Simulation summary

TiZrBa2O6 (space group P4/mmm) was studied in DFT (PBEsol), where its theoretical direct band gap equals 2.299 eV.

Within DFT-LDA, AlCuO2 (space group R-3m) (on the lattice of CuRhO2) is found to have a theoretical direct band gap of 2.374 eV.

orthorhombic BaF2 was studied in HSE06 hybrid DFT, where its theoretical direct band gap equals 8.888 eV. In experiments on BaF2 (fluorite, Fm-3m), the smallest direct gap is 11.0 eV (single crystal, Γ15-Γ1 interband transition, above exciton peak, reflection spectra).

Al2SeS (space group Pmn21) was studied in LAK, where its theoretical direct band gap equals 2.287 eV.

Within DFT (PBEsol), Al3InO6 (space group R3) (on the lattice of Al3GaO6) is found to have a theoretical direct band gap of 4.185 eV.

Zn2HgSeTe2 (space group P3m1) was studied in AM05 (remark: doubtful: the gap is so narrow that the bands may be crossed or inverted), where its theoretical direct band gap equals 0.048 eV.

PbGe2SiO8 (space group Pmmm) was studied in r2SCAN meta-GGA, where its theoretical direct band gap equals 1.120 eV.

Within GW (G₀W₀@PBEsol), GaInCu2O4 (space group P-3m1) (+2.4% biaxial strain in the (0001) plane) is found to have a theoretical direct band gap of 1.844 eV.

InF3 (space group R-3c) was studied in GLLB-SC, where its theoretical direct band gap equals 7.867 eV. Measurements on it find a band gap of 8.2 eV.

Within HSE06@PBE, GeSi3O8 (space group P321) is found to have a theoretical direct band gap of 6.501 eV.

Within HSE06@PBE, SnSi7 (space group I-42m) is found to have a theoretical direct band gap of 1.173 eV.

Within GW (G₀W₀@LDA), InAlN2 (space group P3m1) is found to have a theoretical direct band gap of 1.905 eV. Measurements on Al0.5In0.5N (alloy, wurtzite, P63mc) find an optical gap of 2.56 eV (film, sputtered on sapphire, degenerate n-type 10^20-10^21 cm-3, Burstein-Moss shifted).

Within HSE06@PBE, a 2D sheet of GaInSe2 (+2% uniaxial strain along a shortest lattice vector, other dimensions held) is found to have a theoretical direct band gap of 2.329 eV.

InAuS3 (space group Cc) (on the lattice of AuGaS3) was studied in DFT (PBEsol) (remark: doubtful: the gap is so narrow that the bands may be crossed or inverted), where its theoretical direct band gap equals 0.102 eV.

Within GW (G₀W₀@PBE), Li5PS4Cl2 (space group Amm2) (-1.5% uniaxial strain along [010]) is found to have a theoretical direct band gap of 4.696 eV.

GaInP2 (space group R3m) (on the lattice of InGaAs2) was studied in HSEsol, where its theoretical direct band gap equals 0.846 eV. As measured, unstrained Ga0.5In0.5P (CuPt-ordered, R3m) has a band gap of 1.85 eV (298 K, ordered alloy, smallest gap observed).